DFT results

4H-SiC, B-for-C substitution neighboring a Cl-for-C substitution, 4H polytype, charge -1, spin 1/2, on the hexagonal site of C and the quasi-cubic site of C, about C1 symmetry, nucleus: Si with 4 C at 1.89 to 1.90 Å and 1 Si at 2.64 Å, 2.64 Å from the atom with the most spin | DD-PBE0 on HSE06 geometries | Voronoi spin population of the atom 0.058 electrons